First-principles data

compound, symmetry, method, calculated widest band gap in the vicinity of the Fermi level [eV], calculated electronic gap between occupied and empty levels [eV]
Ga2AlB2As5, No. 160, DFT-r2SCAN, 0.427, 0.427